| formula | space group | theory | enthalpy of formation [eV per atom] |
|---|---|---|---|
| hexagonal Ni6GeSiB | P-6 | r2SCAN | -0.37 |
| CsLi3Mg3Bi2Se2 | I-4m2 | r²SCAN+rVV10 | -0.95 |
| rhombohedral ordered Sn0.5Ge0.5Te | R3m | r2SCAN | -0.14 |
| TiNb3S8 | P2/m | vdW-DF-cx | -1.19 |
| cubic Ca3NdO4 | Pm-3m | r2SCAN | -3.09 |
| hexagonal SrClF3 | P-6m2 | PBE0 | -2.52 |
| tetragonal FeCoNi2 | I4/mmm | r2SCAN | -0.10 |
| TlGaP2 | I-42d | HSE06 | -0.17 |
| tetragonal TiW2 | I4/mmm | r2SCAN | -0.03 |
| monoclinic ZrTe2S | P21/m | r²SCAN+D4 | -1.04 |
| cubic TiTa2W | F-43m | r2SCAN | 0.04 |
| KHI2 | Pnnm | r²SCANh | -0.85 |